Calculated properties

## RuIr8As23 (Pm)
r2SCAN meta-GGA results
magnetization M: 0.00 μB per atom